In2O3-SnO2-GeO2 glass (38.9 mol% In2O3 and 9.7 mol% GeO2, balance SnO2)
functional: r²SCAN with HSE06's shift
remark: a learned potential made the glass
refractive index n at λ = 633 nm: 2.093

Se47.4Te31.6Sb21 glass
functional: a learned potential
density: 5.325 g/cm³
atomic number density ρ0: 31.04 atoms/nm³

SiO2-Al2O3-MgO glass (22.7 mol% Al2O3 and 13.5 mol% MgO, balance SiO2)
functional: r²SCAN with HSE06's shift
remark: a learned potential made the glass
computed optical gap E_opt from Tauc extrapolation: 6.17 eV
refractive index n at λ = 633 nm: 1.556

MgO/In2O3-doped SnO2 glass (11.6 mol% MgO and 5.8 mol% In2O3)
functional: r²SCAN
remark: a learned potential made the glass
εs: 14.5